Task: estimate the DFT (r2SCAN) result for Pt7Ga2Sn (I4/mmm).
Answer: calculated band gap Eg 0.0 eV

Q: What does DFT (r2SCAN) give for Sc4ZrNi5 (P4/mmm)?
A: The calculated band gap Eg is 0.0 eV.

Task: estimate the hybrid DFT (HSE06) result for MgScPd4Sn2 (R-3m).
Answer: calculated band gap Eg 0.0 eV

Task: estimate the HSE12s result for a (100)-oriented film of La3GeN (thickness ≈ 10 Å, indices referred to the ordered cell).
Answer: calculated band gap Eg 0.0 eV